Q: What does HSE06 hybrid DFT give for a neutral Ag-on-Co antisite in Ru6CoAg [P4/mmm] (32-atom cell)?
A: The density of states within about 0.4 eV of the Fermi level is 0.894 states/eV per atom.

Q: What does HSEsol give for cubic CmO [Fm-3m, no. 225] (remark: not the ground state; doubtful)?
A: The density of states within about 0.4 eV of the Fermi level is 0.347 states/eV per atom and the spin polarisation near the Fermi level is -20.89 %.

Task: estimate the r2SCAN meta-GGA result for trigonal CuRh3Ti2 [P-3m1, no. 164].
Answer: density of states within about 0.4 eV of the Fermi level 0.383 states/eV per atom

Task: estimate the HSE12s result for Ca2Ru3CoGe4 [P-4m2].
Answer: density of states within about 0.4 eV of the Fermi level 0.336 states/eV per atom

Task: estimate the r2SCAN meta-GGA result for monoclinic AgCo2Cu [Cm, no. 8].
Answer: density of states within about 0.4 eV of the Fermi level 0.588 states/eV per atom, spin polarisation near the Fermi level -56.52 % and largest spin moment on one atom 1.967 μB

Q: What does r2SCAN meta-GGA give for Hf_{Al} (6-fold site) in δ-Al3Pd2 [P-3m1, no. 164] (1 in every 27 substituted)?
A: The density of states within about 0.4 eV of the Fermi level is 0.228 states/eV per atom.

Q: What does r²SCAN+rVV10 give for orthorhombic C8MoSi6W [Amm2, no. 38] (remark: doubtful: the cells may be in different spin or electronic states, so their differences needn't come from the stated change)?
A: The density of states within about 0.4 eV of the Fermi level is 0.501 states/eV per atom.

Q: What does HSE06 hybrid DFT give for Si substituting for P (8-fold site) in WP2 [C2/m] (1 in 24)?
A: The density of states within about 0.4 eV of the Fermi level is 0.247 states/eV per atom.

Q: What does HSE06 hybrid DFT give for Pd_{Pt} (site 2 of 2) in orthorhombic MgPt4ScSi2 [Amm2, no. 38] (1 in every 12 substituted)?
A: The density of states within about 0.4 eV of the Fermi level is 0.234 states/eV per atom.

Q: What does DFT (PBEsol) give for Zn_{Pt} (next to 4 Fe and 8 Pd) in tetragonal Fe3Pd3Pt2 [P-4m2, no. 115] (12.5% Zn doping)?
A: The density of states within about 0.4 eV of the Fermi level is 0.905 states/eV per atom, the spin polarisation near the Fermi level is -47.55 %, the net spin moment of the cell is 41.49 μB and the largest spin moment on one atom is 2.985 μB.

Task: estimate the optB88-vdW result for TaNb2MoS8 [Pmm2].
Answer: density of states within about 0.4 eV of the Fermi level 0.582 states/eV per atom

Q: What does DFT (PBEsol) give for As_{Bi} in rhombohedral Bi3Pd3Sb [R-3, no. 148] (1 in every 12 substituted)?
A: The density of states within about 0.4 eV of the Fermi level is 0.474 states/eV per atom.